DFT results

## α-quartz SiO2(0001) (9.7 geminal silanols nm⁻²), band of the antisymmetric Si-O stretch of OH bonded to Si (mixed with the bend of OH bonded to Si; 2 modes per cell) at the reacting site before the step O-H* + HfCl4 → O-HfCl3* + HCl, 1.4 nm² cell
DFT-PBEsol results
remark: not checked against measurements
infrared intensity per cell for polarization perpendicular to the surface: 0.5 km/mol